First-principles data

According to r²SCAN+rVV10, TiReSe₄ (space group P2/m) (same cell size and shape as TiMnSe₄) has an electronic DOS in a window of about ±0.2 eV centered on the Fermi energy of 0.665 states/eV per atom.
According to vdW-DF-cx, Cr2PtB2 (space group Immm) (remark: not the ground state; doubtful) has an electronic DOS in a window of about ±0.2 eV centered on the Fermi energy of 0.738 states/eV per atom.
According to rMS-RPBEl, Fe₃CoMnNi (space group P4mm) has an electronic DOS in a window of about ±0.2 eV centered on the Fermi energy of 0.999 states/eV per atom, a degree of spin polarisation around E_F of -38.77 % and a largest local spin magnetic moment μ_spin of 2.910 μB.
At the TASK level, Ti₃S₂Se₂Te₂ (space group P3m1) shows an electronic DOS in a window of about ±0.2 eV centered on the Fermi energy of 0.507 states/eV per atom.
At the WC level, TaNbZn₆ (space group P4/mmm) shows an electronic DOS in a window of about ±0.2 eV centered on the Fermi energy of 0.341 states/eV per atom.
At the MVS level, CoNi7 (space group Fm-3m) (-1.5% biaxial strain in the (001) plane) shows an electronic DOS in a window of about ±0.2 eV centered on the Fermi energy of 1.382 states/eV per atom, a degree of spin polarisation around E_F of -83.46 % and a largest local spin magnetic moment μ_spin of 1.937 μB.
At the hybrid DFT (HSE06) level, Al₃Mo₂Cu (space group P4/mmm) shows an electronic DOS in a window of about ±0.2 eV centered on the Fermi energy of 0.394 states/eV per atom.
At the DFT-PBEsol level, In₃Ag₂Co₂Sb₃ (space group P3m1) (-1.2% uniaxial deformation along [11̄00]) shows an electronic DOS in a window of about ±0.2 eV centered on the Fermi energy of 0.537 states/eV per atom, an E(ε) − E(0) of 0.531 meV per atom and an applied uniaxial stress (σ > 0 for tension) of -0.651 GPa.